Experimentally, CdTe (F-43m) has an ionisation energy of 5.72 eV. Within PBE+D3(BJ), the (11-20) surface of wurtzite CdTe (P63mc) (11.5 Å film) is found to have an E_vac − E_VBM of 5.33 eV.

In3Sn (Fm-3m) was studied in PET-MAD-S 1.6 (machine-learned potential) (remark: doubtful: the cell and its end members may not have kept one structure), where its ΔE_mix vs. Im-3m In and Im-3m Sn equals -9.170 meV atom⁻¹.